{"formula": "Rb2(NH2)Cl", "sg": "Pmmn", "xc": "r2SCAN+rVV10", "density [g/cm³]": 3.28, "energy above competing phases [meV/atom]": 17, "cohesive energy [eV/atom]": 3.11}
{"formula": "ordered Sc0.8In0.2N", "sg": "P3m1, trigonal", "xc": "r²SCAN", "density [g/cm³]": 4.99, "energy above competing phases [meV/atom]": 74, "cohesive energy [eV/atom]": 5.93, "states at Fermi level [per eV per atom]": 0.05}
{"formula": "Ta5LaN4", "sg": "P2_1/m, monoclinic", "xc": "r²SCAN", "density [g/cm³]": 13.35, "energy above competing phases [meV/atom]": 68, "cohesive energy [eV/atom]": 7.45, "states at Fermi level [per eV per atom]": 0.31}
{"formula": "Sn2BaAs2", "sg": "R-3m, rhombohedral", "xc": "r2SCAN+rVV10", "density [g/cm³]": 5.97, "energy above competing phases [meV/atom]": -21, "cohesive energy [eV/atom]": 3.72, "states at Fermi level [per eV per atom]": 0.01}
{"formula": "Nb8C", "sg": "C2/m, monoclinic", "xc": "r²SCAN", "density [g/cm³]": 8.24, "energy above competing phases [meV/atom]": 74, "cohesive energy [eV/atom]": 6.69, "states at Fermi level [per eV per atom]": 0.97}
{"formula": "Sc9B", "sg": "R-3m, rhombohedral", "xc": "r²SCAN", "density [g/cm³]": 2.97, "energy above competing phases [meV/atom]": 124, "cohesive energy [eV/atom]": 4.26, "states at Fermi level [per eV per atom]": 0.77}
{"formula": "SrNi2H6", "sg": "P6/mmm", "xc": "r²SCAN", "density [g/cm³]": 4.44, "energy above competing phases [meV/atom]": -54, "cohesive energy [eV/atom]": 3.13, "states at Fermi level [per eV per atom]": 0.22}
{"formula": "NiAgF3", "sg": "Pnma, orthorhombic", "xc": "r2SCAN+U", "density [g/cm³]": 6.11, "energy above competing phases [meV/atom]": -8}
{"formula": "Mn3F8", "sg": "P-1", "xc": "r2SCAN+U", "density [g/cm³]": 3.80, "energy above competing phases [meV/atom]": 35}
{"formula": "Cu4(SO4)Se", "sg": "P-1", "xc": "r2SCAN+rVV10", "density [g/cm³]": 5.67, "energy above competing phases [meV/atom]": 49, "cohesive energy [eV/atom]": 4.13, "states at Fermi level [per eV per atom]": 0.12}
{"formula": "GaSc2O4", "sg": "C2/m, monoclinic", "xc": "r²SCAN", "density [g/cm³]": 4.41, "energy above competing phases [meV/atom]": 135, "cohesive energy [eV/atom]": 6.31}
{"formula": "ZnAg2O4", "sg": "Fd-3m, cubic", "xc": "r²SCAN", "density [g/cm³]": 6.62, "cohesive energy [eV/atom]": 3.00, "states at Fermi level [per eV per atom]": 0.184}
{"formula": "Li2Y2Ge2Mo9O24", "sg": "R3m, rhombohedral", "xc": "r²SCAN", "density [g/cm³]": 5.43, "energy above competing phases [meV/atom]": 27, "cohesive energy [eV/atom]": 5.83}
{"formula": "V4LaCaNa2O10F2", "sg": "Pm, monoclinic", "xc": "r²SCAN", "density [g/cm³]": 4.69, "energy above competing phases [meV/atom]": 62, "cohesive energy [eV/atom]": 5.79, "states at Fermi level [per eV per atom]": 0.08}
{"formula": "Mg5P2Te2", "sg": "P-3m1, trigonal", "xc": "r2SCAN+rVV10", "density [g/cm³]": 3.16, "energy above competing phases [meV/atom]": 142, "cohesive energy [eV/atom]": 3.12}
{"formula": "Fe4Ni2Pt", "sg": "P4/mmm", "xc": "r²SCAN", "density [g/cm³]": 10.47, "energy above competing phases [meV/atom]": 20, "cohesive energy [eV/atom]": 4.96, "states at Fermi level [per eV per atom]": 0.60}
{"formula": "MnTe2", "sg": "Pnnm, orthorhombic", "xc": "r²SCAN", "density [g/cm³]": 6.00, "energy above competing phases [meV/atom]": 26, "states at Fermi level [per eV per atom]": 0.16, "measured": "MnTe2 (Pa-3): density = 6.15 g/cm³ (from lattice constant)"}
{"formula": "Zn3Mn2V5", "sg": "Pmmm, orthorhombic", "xc": "r²SCAN", "density [g/cm³]": 6.78, "energy above competing phases [meV/atom]": 38, "cohesive energy [eV/atom]": 3.53, "states at Fermi level [per eV per atom]": 0.63}
{"formula": "AlIrMn2", "sg": "Pnma, orthorhombic", "xc": "r²SCAN", "density [g/cm³]": 9.87, "energy above competing phases [meV/atom]": -9, "cohesive energy [eV/atom]": 4.86, "states at Fermi level [per eV per atom]": 0.47}
{"formula": "ZnCuAgGeTe4", "sg": "I-4, tetragonal", "xc": "r2SCAN+rVV10", "density [g/cm³]": 5.99, "energy above competing phases [meV/atom]": 24, "cohesive energy [eV/atom]": 3.04}
{"formula": "MoCu4O5", "sg": "Cm, monoclinic", "xc": "r²SCAN", "density [g/cm³]": 5.44, "energy above competing phases [meV/atom]": 34, "cohesive energy [eV/atom]": 4.65}
{"formula": "ZrCu2O4", "sg": "R-3m, rhombohedral", "xc": "r²SCAN", "density [g/cm³]": 5.33, "energy above competing phases [meV/atom]": 318, "cohesive energy [eV/atom]": 5.27, "states at Fermi level [per eV per atom]": 0.41}
{"formula": "Nb2GaAgS5", "sg": "Pmn2_1, orthorhombic", "xc": "r2SCAN+rVV10", "density [g/cm³]": 5.12, "energy above competing phases [meV/atom]": 39, "cohesive energy [eV/atom]": 4.90}
{"formula": "BaHf5Sn3", "sg": "P4/mmm", "xc": "r²SCAN", "density [g/cm³]": 10.05, "energy above competing phases [meV/atom]": 136, "cohesive energy [eV/atom]": 5.16, "states at Fermi level [per eV per atom]": 0.82}
{"formula": "HgCs2S2", "sg": "C2/m, monoclinic", "xc": "r2SCAN+rVV10", "density [g/cm³]": 4.80, "cohesive energy [eV/atom]": 2.71}
{"formula": "Cr4NbC2N", "sg": "R-3m, rhombohedral", "xc": "r²SCAN", "density [g/cm³]": 6.37, "cohesive energy [eV/atom]": 5.31, "states at Fermi level [per eV per atom]": 0.355}
{"formula": "YVO4", "sg": "P21/c", "xc": "r²SCAN", "density [g/cm³]": 4.55, "energy above competing phases [meV/atom]": 79, "cohesive energy [eV/atom]": 6.57, "measured": "YVO4 (I41/amd): density = 4.22 g/cm³ (298 K)"}
{"formula": "NiCe", "sg": "Fd-3m, cubic", "case": "non-spin-polarized", "xc": "r²SCAN", "density [g/cm³]": 8.68, "cohesive energy [eV/atom]": 4.40, "states at Fermi level [per eV per atom]": 2.306}
{"formula": "3R-RhCuO2", "xc": "r2SCAN+rVV10", "density [g/cm³]": 7.12, "cohesive energy [eV/atom]": 4.73}
{"formula": "IrGaMgO5", "sg": "P-1, triclinic", "xc": "r²SCAN", "density [g/cm³]": 7.15, "cohesive energy [eV/atom]": 4.89}
{"formula": "Zn3CaS4", "sg": "P6_3/mmc, hexagonal", "xc": "r²SCAN", "density [g/cm³]": 4.25, "energy above competing phases [meV/atom]": 307, "cohesive energy [eV/atom]": 3.33}
{"formula": "Y2Ca2O5", "sg": "P-3m1, trigonal", "xc": "r²SCAN", "density [g/cm³]": 4.50, "energy above competing phases [meV/atom]": 62, "cohesive energy [eV/atom]": 6.48}